Mg4S3Te in P3m1, No. 156; HSE06; theoretical minimum vertical band gap: 2.270 eV